With PBEsol on HSE06 geometries, we obtain for the S-S pair (S_{O}–S_{O}) in β-Ga2O3 (#12) (charge +1, spin 1/2, on the O site with 3 Ga at a mean 1.91 Å and the O site with 3 Ga at a mean 1.91 Å, about Ci symmetry) (remark: this charge is never the stable one) a net unpaired spin on all gallium atoms combined of 0.11 electrons, a net unpaired spin on all oxygen atoms combined of 0.21 electrons and a net unpaired spin on all sulfur atoms combined of 0.68 electrons.